First-principles data

* diffusion of the Co vacancy along the coincidence interface of B20 CoSi(001) with Ta-terminated WC-type TaN(0001), 8:21 lattice match, 0° rotation, strains of -0.5% and -1.5% in TaN: RPBE (remark: the same calculation in r2SCAN missed its lab check; an idealized interface; not relaxed in its magnetic state; the saddle's electronic state is unsure; the interface was relaxed in a higher electronic state) excess migration barrier over bulk for the easiest direction -0.40 eV, migration barrier in the easiest direction minus the bulk's, plus the segregation energy -0.75 eV
* diffusion of the Si self-interstitial along the Σ11 (113)[1-10] symmetric tilt grain boundary in fluorite CoSi2: RPBE (remark: not checked against measurements; may depend on the cell's width; the defect's lowest form includes an antisite, and might come apart) excess migration barrier over bulk for the easiest direction -1.49 eV, migration barrier in the easiest direction minus the bulk's, plus the segregation energy -1.86 eV
* diffusion of the Al interstitial or interstitialcy along the Σ5 (210)[001] symmetric tilt grain boundary in diamond-cubic Si, charge +1: HSE06 (remark: not checked against measurements; no finite-size charge correction; not relaxed in its magnetic state) excess migration barrier over bulk for the easiest direction -0.60 eV
* diffusion of the Sc self-interstitial along the Σ11 (113)[1-10] symmetric tilt grain boundary in L12 Al3Sc: RPBE (remark: not checked against measurements; a path might leave an antisite behind; may depend on the cell's width; the defect's lowest form includes an antisite, and might come apart) excess migration barrier over bulk for the easiest direction 0.64 eV, migration barrier in the easiest direction minus the bulk's, plus the segregation energy -1.25 eV
* diffusion of the Al vacancy along the Σ5 (310)[001] symmetric tilt grain boundary in CsCl-type RuAl: PBEsol (remark: not checked against measurements; not relaxed in its magnetic state) excess migration barrier over bulk for the easiest direction -2.43 eV, migration barrier in the easiest direction minus the bulk's, plus the segregation energy -3.55 eV
* diffusion of the Al self-interstitial along the Σ3 (112)[1-10] symmetric tilt grain boundary in CsCl-type NiAl: r2SCAN (remark: not checked against measurements; a path might leave an antisite behind; the defect's lowest form includes an antisite, and might come apart) excess migration barrier over bulk for the easiest direction 0.62 eV, migration barrier in the easiest direction minus the bulk's, plus the segregation energy -0.77 eV
* diffusion of the Si self-interstitial along the coincidence interface of B20 CoSi(001) with Ru(0001), commensurate 5:15 supercell, rotated 11.6°, with Ru strained 2.5%/-1.4%: PBEsol (remark: the same calculation in r2SCAN missed its lab check; an idealized interface; not relaxed in its magnetic state; the defect's lowest form includes an antisite, and might come apart; the interface was relaxed in a higher electronic state) excess migration barrier over bulk for the easiest direction 1.26 eV, migration barrier in the easiest direction minus the bulk's, plus the segregation energy -3.71 eV
* diffusion of the Ni self-interstitial along the coincidence interface of NiAl(110) with Ru(0001), commensurate 8:15 supercell, rotated 30°, with Ru strained -0.2%/-2.2%: RPBE (remark: the same calculation in r2SCAN missed its lab check; an idealized interface; a path might leave an antisite behind; may depend on the cell's width) excess migration barrier over bulk for the easiest direction 0.82 eV, migration barrier in the easiest direction minus the bulk's, plus the segregation energy -1.02 eV
* diffusion of the Si self-interstitial along the coincidence interface of Pnma NiSi(010) with two sheets of graphene, supercell with 4:21 surface unit cells, rotation angle 12.6°, in-plane strains in graphene of 2.4% and 1%: RPBE+D4 (remark: the same calculation in r2SCAN missed its lab check; an idealized interface; the defect's lowest form includes an antisite, and might come apart) excess migration barrier over bulk for the easiest direction -0.36 eV, migration barrier in the easiest direction minus the bulk's, plus the segregation energy -3.54 eV
* diffusion of the Ni self-interstitial along the coincidence interface of Si-terminated NiSi2(111) with Si-terminated 3C-SiC(111), matched at 9:13 surface cells, rotated by 13.9°, SiC strained by 2.9% and 2.9%: r2SCAN (remark: this method missed its lab check; an idealized interface; the defect's lowest form includes an antisite, and might come apart; a path might leave an antisite behind) excess migration barrier over bulk for the easiest direction 0.53 eV, migration barrier in the easiest direction minus the bulk's, plus the segregation energy -1.07 eV
* diffusion of the Ni self-interstitial along the Σ3 (111)[1-10] symmetric tilt grain boundary in fluorite NiSi2: PBEsol (remark: not checked against measurements; a path might leave an antisite behind) excess migration barrier over bulk for the easiest direction -0.92 eV, migration barrier in the easiest direction minus the bulk's, plus the segregation energy -2.35 eV
* diffusion of the Ni self-interstitial along the metastable form of the coincidence interface of Si-terminated NiSi2(111) with N-terminated TiN(111), matched at 7:12 surface cells, rotated by 10.9°, TiN strained by -2.8% and -2.8%: RPBE (remark: the same calculation in r2SCAN missed its lab check; an idealized interface; the defect's lowest form includes an antisite, and might come apart; a path might leave an antisite behind; the clean interface may be only metastable) excess migration barrier over bulk for the easiest direction 0.06 eV, migration barrier in the easiest direction minus the bulk's, plus the segregation energy -1.71 eV
* diffusion of the W self-interstitial along the coincidence interface of tetragonal WSi2(110) with N-terminated TiN(111), 4:9 lattice match, 0.2° rotation, strains of 1.2% and 0.4% in TiN: PBEsol (remark: the same calculation in r2SCAN missed its lab check; an idealized interface; a path might leave an antisite behind) excess migration barrier over bulk for the easiest direction 1.02 eV, migration barrier in the easiest direction minus the bulk's, plus the segregation energy -8.07 eV